Calculated properties

Within r²SCAN+rVV10, AgBiI₄ (110) (space group #74) (atoms: as cut, against: InP) is found to have an E_vac − E_VBM (semilocal DFT) of 5.53 eV and an electron affinity Eea calculated with a semilocal XC functional of 4.24 eV. As measured, AgBiI4 (cubic, Fd-3m) has an ionisation energy of 6.3 eV (film, UPS). Within r²SCAN, Ti₅CN₄ (101̄10) (space group #166) (remark: on (1 0 −1 10), next to C and Ti) is found to have a r2SCAN activation energy for dissociation of adsorbed H₂ of 0.64 eV, an energy barrier for dissociating gaseous H₂ on the surface (r²SCAN) of 0.551 eV, a r2SCAN dissociative adsorption energy of H₂ (adjacent fragments) of 0.45 eV and an energy of the H₂ dissociation transition state with the r2SCAN functional of 0.55 eV. Within r²SCAN, the (011) surface of MgPdAl (space group Imma) is found to have a specific surface energy of 1.4 J/m^2. Within r²SCAN+rVV10, Ag₂HgGeTe₃S (space group #1) is found to have a hydrogenic donor ionization energy ED of 6.3 meV, a donor Bohr radius of 72.3 angstrom and a static dielectric constant for point-charge screening of 15.7. NaMg₄V₃O₁₂ (space group #122) was studied in r²SCAN+U, where its calculated minimum direct band gap equals 3.80 eV. Zr₅NbC₆ (101̄) (space group #12) was studied in r²SCAN, where its WF equals 3.7 eV. Zr₃O₃N₂ (space group #63) was studied in HSE, where its ΔHf equals -2.8 eV/atom. Within r²SCAN, Y₄AlSe₃ (100) (space group #221) (remark: on the Y2AlSe side of (100), next to Al and Y) is found to have a r2SCAN activation energy for dissociation of adsorbed N₂ of 0.81 eV and a r2SCAN dissociative adsorption energy of N₂ (adjacent fragments) of -3.30 eV. A calcium-for-scandium substitution in Sc₂GeSe₄ (space group #227) was studied in the study of a defect (r²SCAN+rVV10, against HSE06's band edges), where its formation energy of the defect with the Fermi level at mid-gap, under growth conditions that favour it equals -0.14 eV. Within r²SCAN, Ca₄LuO(BO₃)₃ (space group #8) is found to have a ΔHf of -3.2 eV/atom. Rb₂Pb₂Te₃ (space group #62) was studied in r²SCAN+rVV10, where its K0 equals 19 GPa. Within G0W0@r²SCAN, Ta3SI4Cl3 (space group P3m1) (start: r²SCAN) is found to have a smallest vertical quasi-particle gap at the G₀W₀ level with an r²SCAN reference of 1.75 eV and a lowest direct bandgap relative to the fundamental bandgap (one-shot GW from r2SCAN) of 0.02 eV. Within HSE, MgSnP2 (space group I-42d) is found to have a minimum site-exchange energy of two unlike atoms of 0.99 eV. Dy₅Se₄ (101̄10) (space group #166) was studied in r²SCAN, where its r2SCAN molecular adsorption energy of H₂ equals -0.16 eV. Within HSE, Sr(NO3)2 (space group Pa-3) is found to have a net magnetization of 0.0 μB/atom. An isolated Cu impurity in Ti₈N₅ (space group #115) was studied in r²SCAN, where its E_sol(Cu) equals 1.89 eV, its enthalpy of solution of Cu at saturation equals 1.91 eV, its misfit volume of Cu equals -1.0 Å3 and its ΔH_sol(saturation) − ΔH_sol(elemental reference) equals 0.02 eV.